{"formula": "Pb3GeO8", "sg": "P-4m2", "xc": "PET-OMAD-S (machine-learned potential)", "lowest Γ-point phonon frequency excluding acoustic modes (imaginary reported as negative) [cm⁻¹]": -132.8}